rhombohedral Rb8I4Br3Cl in No. 166 by r2SCAN+rVV10 shifted to the HSE06 gap => refractive index n (λ → ∞) 1.65, high-frequency dielectric constant 2.73, index of refraction at 589 nm 1.68, long-wavelength refractive-index anisotropy 0.004, birefringence Δn at 589 nm 0.005, reciprocal dispersive power 31
orthorhombic BaGe5 in No. 74 by r²SCAN => D(E_F) 0.23 per eV per atom